First-principles data

ωB97M-V/SMD//B3LYP-D4 run on transition state in the aqueous oxidation of the Si-Si bond of SiH2(SiH3)-SiH3 (a cluster model of silicon) by H2O2, no further explicit waters, etchant at 1 mol/L, one-step oxidation; at this point: 2 Si-O bonds form, Si-Si breaks and O-O breaks finished: bond order (Wiberg) of the Si–Si linkage to the departing fragment = 0.95, charge of the central Si in Knizia's intrinsic atomic orbital scheme = 0.18 e, IAO charge on the leaving Si = 0.49 e, Wiberg index for the partially formed Si-O bond = 0.05
DD-r²SCAN run on antiferrodistortive strontium titanate, Cu on the Ti site, total spin moment of 0 μB in the +1 charge state and 1 μB in the 0 charge state (remark: a lower electronic state was found; depends on the cell's size; may include a distortion of the host itself; such values missed their lab check) finished: luminescence band width at 0 K for capture of an electron by the defect with charge +1 = 0.59 eV
r²SCAN+rVV10 run on EtSH adsorbed on bare WC(0001), ending in W, coverage 1.14 per nm², intact (remark: at best metastable, as a reacted form is lower in r2SCAN+rVV10) finished: Bader net charge on the adsorbed molecule or its fragments = -0.30 e, adsorbate-induced work function change = -1.42 eV
DFT-r2SCAN run on zinc-blende CdS [F-43m], vanadium (V, which isn't a vacancy) on Cd's site finished: nearest-neighbour distance d_NN of V (neighbour: S), charge +2 = 2.25 Å, V off-site displacement, q = +2 = 0.02 Å, nearest-neighbour distance d_NN of V (neighbour: S), charge 0 = 2.42 Å, V off-site displacement, q = 0 = 0.10 Å
LAK on r²SCAN geometries run on amorphous gallium zinc oxide with an atomic Ga:Zn ratio of 5:1, O atom (bonded to 3 Ga; 2.53 Å from the defect) at interstitial H (charge -1; as H on metal; nearest metals Ga at 1.6 Å, Ga at 1.6 Å, Ga at 2.9 Å, Ga at 3.0 Å and Ga at 3.3 Å) (remark: such values missed their lab check; a learned potential made the glass; usually not the lowest form at this charge) finished: C_Q(¹⁷O) = 4.92 MHz
DFT-HSE06 run on In_P point defect near the interface of a coherent In0.5Ga0.5As epilayer on InP(001), depth 5.2 Å in InP from interface 1, 4 In nearest neighbours (remark: one site in one model; one charge is only metastable; this method missed its lab check) finished: vertical trap level above E_V of In0.5Ga0.5As, charge state -1 → -2 = 1.10 eV, Franck-Condon shift in the final state of the -1 → -2 charge transition = 0.23 eV, vertical trap level above E_V of In0.5Ga0.5As, charge state -2 → -1 = 0.66 eV, Franck-Condon shift in the final state of the -2 → -1 charge transition = 0.22 eV, total mass-weighted displacement, -1/-2 = 3.1 amu^½ Å
DFT-HSE06 run on sapphire (alumina), S on the O site, charge +1, spin 1/2, about C2 symmetry, nucleus: Al with 5 O at 1.77 to 2.06 Å and 1 S at 2.13 Å, 2.13 Å from the atom with the most spin, mean of 2 alike (remark: this charge is never the stable one; the isotropic part lacks core polarization) finished: ²⁷Al principal hyperfine constant A_ii (smallest in magnitude) = -14.0 MHz, intermediate-magnitude principal value of the ²⁷Al hyperfine tensor = -14.6 MHz, largest-magnitude principal value of the ²⁷Al hyperfine tensor = -14.8 MHz
HISS run on diamond cubic Si [Fd-3m], C on Si's site next to S on Si's site, net spin 1 μB at charge +1 and 0 μB at charge 0 finished: offset ΔQ of the potential energy curve minima for charge states +1 and 0 = 0.93 amu^½ Å, max. atomic displacement, +1/0 = 0.07 Å
PBEsol on HSE06 geometries run on gallium phosphide, P vacancy paired with Mg on the Ga site, charge -1, spin 1/2, about Cs symmetry, nucleus: Ga with 4 P at 2.35 to 2.36 Å, 3.95 Å from the atom with the most spin, mean of 2 alike (remark: the isotropic part lacks core polarization) finished: gallium-69 contact hyperfine constant = 129 MHz, dipolar hyperfine coupling T(⁶⁹Ga) (A∥ = A_iso + 2T) = 5.63 MHz
r²SCAN+rVV10 run on α-cristobalite SiO2(101) with 4.9 single silanols per nm², band of the Si-O stretch of O bonded to Mo and Si (mixed with the rock of CH3 bonded to N; one mode per cell) at the reacting site after the step O-H* + Mo(NtBu)2(NMe2)2 → O-Mo(NtBu)2(NMe2)* + HNMe2, 1.6 nm² cell (remark: such values missed their lab check in r2SCAN+rVV10; the product may have lower forms) finished: harmonic wavenumber = 1060 1/cm
r²SCAN with semicore states run on amorphous indium gallium oxide with an atomic In:Ga ratio of 1:2, O atom (bonded to 3 In and 1 Ga at 2.07 to 2.25 Å), quenched structure 3, no defects (remark: such values missed their lab check; a learned potential made the glass) finished: C_Q(¹⁷O) = 2.07 MHz
DFT-r2SCAN run on amorphous Ga-Zn oxide (Ga:Zn = 2:1), Ga atom (bonded to 4 O; 2.74 Å from the defect) at interstitial H (charge -1; as a hydroxyl; nearest metals Zn at 2.3 Å, Ga at 2.4 Å, Ga at 2.5 Å, Ga at 2.7 Å and Ga at 2.8 Å) (remark: such values missed their lab check; a learned potential made the glass; metals trap two of the electrons; includes a lasting rearrangement of the glass) finished: quadrupole interaction constant C_Q of the ⁷¹Ga nucleus = 30.0 MHz, asymmetry parameter η of the electric field gradient tensor = 0.77